DFT results

Ba2HgAs2 (Ibam) by hybrid DFT (HSE06) → calculated band gap 0.82 eV
InOsO4 (P-421m) by DFT (r2SCAN) → largest atomic moment 1.16 μB, magnetisation 0.00 T, lead of parallel spins over the best other order -194 meV per magnetic atom
cadmium selenite (Pnma) by hybrid DFT (HSE06) → calculated least direct gap 4.85 eV
KCuSc2Se4 (Cmcm) by r²SCAN+rVV10 → net moment 0.00 μB per atom
ZnTi(BO3)2 (R-3) by hybrid DFT (HSE06) → calculated least direct gap 4.55 eV, density 4.19 g/cm³, energy above competing phases 61 meV/atom
BePt(CN)2 (P42/mmc) by DFT (r2SCAN) → volume 11.2 Å³ per atom
RbHoO2 (R-3m) by DFT (PBE) (remark: 4f moments left out) → net moment 0.00 μB per atom
AgCrF5 (C2/c) by DFT (r2SCAN) → volume 13.3 Å³ per atom
SmPb2Sn (P4/mmm) by DFT (r2SCAN) → volume 28.3 Å³ per atom
ordered Zr0.5Ti0.5Fe2 (F-43m) by DFT (r2SCAN) → largest atomic moment 2.51 μB, magnetisation 0.95 T, size of the spin polarisation at Fermi level 8 %
VO (R-3m) by r²SCAN+U → magnetisation 0.00 T
lithium titanium silicate (P1) by DFT (r2SCAN) → calculated band gap 3.47 eV
BeB4C2N2 (P1) by DFT (r2SCAN) → density 2.33 g/cm³, cohesive energy 6.54 eV/atom
UO2Cl2 (R-3) by r²SCAN+U → net moment 0.00 μB per atom
Ti6PbBi (F4132) by DFT (r2SCAN) → net moment 0.74 μB per atom
NiZn2 (P4/mmm) by DFT (r2SCAN) → bulk modulus 114 GPa